Calculated properties

formula  symmetry  system  theory  remark  result  measured
reaction Ta(N(CH3)2)3(NH)* → Ta(N(CH3)2)3N* + H* on N-terminated ε-TaN(10-11)  -  -  harmonic transition-state theory on optB88-vdW//rev-vdW-DF2  the same calculation in rev-vdW-DF2 missed its lab check on barriers  log10(k1/s⁻¹), forward step, T = 200 °C -0.1; log10(k1/s⁻¹), forward step, T = 300 °C 2.2; log10(k1/s⁻¹), forward step, T = 400 °C 3.8; log10(k_rev/s⁻¹) at 300 °C, per site at unit coverages -6.6  -
aqueous oxidation of the Si-H bond of Si(BH3⁻)(SiH3)(OH)-H (a cluster model of silicon with boron) by HO2⁻  -  3 additional explicit water molecules, 1 M etchant, stepwise oxidation  ωB97M-V/SMD//B3LYP-D4  this method missed its lab check; continuum solvation is poor at so high a charge  overall free-energy barrier ΔG‡ (25 °C, largest climb from the reactants or any earlier minimum) 92.3 kJ/mol; base-10 logarithm of the per-bond Eyring rate in s⁻¹ at 25 °C and an etchant concentration of 1 mol L⁻¹ -3.4; dilute-limit log k at 25 °C (k = second-order Eyring rate constant per bond in M⁻¹ s⁻¹) -3.4  -
clean, OH-free siloxane surface of α-quartz SiO2(0001)  -  reaction H2O → OH* + H* (dissociative adsorption), 1.44 nm² surface cell  r2SCAN+rVV10  this method missed its lab check on barriers; may be largely strain; the products lie above the transition state; the saddle covers only part of the step  activation energy from the adsorbed state 1.58 eV; E(TS) − E(separated reactants) 1.38 eV  -
aqueous Si(NHSiH3)(OSiH3)(OH)-NHSiH3 + HF + H3O⁺ reaction (Si–N cleavage, silicon oxynitride cluster model)  -  associative route in 1 M pre-associated etchant with 3 extra explicit solvent waters  ωB97M-V/SMD//B3LYP-D4  this method missed its lab check; ωB97M-V's Si-N barriers are far below those from measured etch rates  in vacuo electronic energy contribution to the free energy of activation at 25 °C -101.8 kJ/mol; ΔΔG‡_solv (continuum model, 25 °C) 55.1 kJ/mol; vibrational zero-point term in the activation Gibbs energy at T = 25 °C 15.7 kJ/mol; thermal enthalpy contribution to ΔG‡ at 25 °C -0.8 kJ/mol; entropic contribution (−TΔS‡) to the Gibbs free energy of activation at 25 °C 58.4 kJ/mol  -
alpha-Al2O3  R-3c  C on Al's site next to a vacancy of Al, charge +1, spin 3/2, about C1 symmetry, nucleus: O with 3 Al at 1.87 to 1.98 Å, with the most spin  DD-PBE0 on HSE06 geometries  a state with opposed spins is lower; the ground state is unsure  isotropic hyperfine interaction with the oxygen-17 nucleus -19.8 MHz; ¹⁷O anisotropic HFCC A_aniso (A∥ = A_iso + 2A_aniso) -42.5 MHz; quadrupolar coupling constant χ of oxygen-17 -13.5 MHz; Voronoi atomic spin population ρ 0.826 electrons  -
Si(100)-2×1 saturated with one OH and one H per dimer (OH groups aligned on one side of the row)  -  band of the Mo-O stretch of O bonded to Mo and Si (mixed with the Si-O stretch of O bonded to Mo and Si; motion of the slab's own bonds; one mode per cell) at the reacting site after the step O-H* + MoO2Cl2 → O-MoO2Cl* + HCl, 1.2 nm² supercell  PBEsol  not checked against measurements; the product may have lower forms  infrared intensity per cell for polarization perpendicular to the surface 0.4 km/mol  -
Ge dangling bond backed by two Si and one Ge near the interface of SiO2 on relaxed Si0.5Ge0.5(001)  -  0.9 angstroms inside the Si0.5Ge0.5 from interface 1  HSE06  one site in one model; this method missed its lab check  73Ge isotropic hyperfine interaction at the main spin-bearing atom, charge state 0 -138.9 MHz  -
polar Pca2₁ Hf0.5Zr0.5O2 containing La on 6.25% of cation sites together with compensating O-site vacancies on 1.56% of O sites  -  (111) thin film, in-plane biaxial strain +2%, one Hf15Zr15La2O63 quasirandom supercell, homogeneous ferroelectric switching along the Pbcm path in which O²⁻ penetrates the cation planes  HSE06 on r2SCAN+rVV10 geometries  not checked against measurements  ferroelectric switching energy barrier 171.2 meV per formula unit  -
MgO  Fm-3m  vacancy of Mg next to a vacancy of O, in its lowest form at each charge  r2SCAN  not checked against measurements  relaxation volume ΔV_rel of the -2 charge state, Fermi energy at the valence band edge 6.1 Å^3; relaxation volume in charge state -2 with the Fermi level at the conduction band minimum -13.5 Å^3; (dE_f/dε_∥)_min over orientations, (001) biaxial strain, tension positive, q = -2, EF = E_VBM -105 meV/%; (dE_f/dε_∥)_max over orientations, (001) biaxial strain, tension positive, q = -2, EF = E_VBM -79 meV/%; rate of change of the formation energy with uniaxial-stress tensile strain along [110], q = -2, Fermi energy at the valence band edge, lowest value over orientations -50 meV/%; formation energy change per unit tensile strain under [110] uniaxial stress, highest value over orientations, q = -2, EF at the valence band maximum -37 meV/%  -
am-InGaZnO4  -  O atom (bonded to 1 In, 1 Ga and 1 Zn; 3.22 Å from the defect) at an O vacancy (charge +2; the missing O was bonded to 1 In, 1 Ga and 1 Zn; nearest metals In at 2.2 Å, Ga at 2.4 Å, Zn at 2.7 Å, Zn at 2.8 Å and In at 3.2 Å)  HSE06 on r2SCAN geometries  such values missed their lab check; a learned potential made the glass; the sign means little, as η is near 1  C_Q(¹⁷O) 6.16 MHz  -
wurtzite GaN  -  point defect Mg(Ga)  DD-RSH-CAM  this method missed its lab check  acceptor level (0/-1) above Ev 0.68 eV; acceptor level (0/-1) below Ec 2.95 eV  GaN (2H, P63mc): defect level above the valence band = 140 meV, or 0.14 eV (for Mg, 300 K, acceptor, shallowest reported); GaN (P63mc): defect level below the conduction band = 0.355 eV (for Mg, trap from generic Mg-related defect, not the shallow acceptor)
monoclinic HfO2  P2_1/c, #14  point defect In(Hf), μ_tot(q = 0) = 1 μB, μ_tot(q = -1) = 0 μB  HISS  the same atoms are lower as another defect; the host also self-traps holes; such values missed their lab check  vertical photoionisation energy for hole release from charge state 0 2.64 eV  -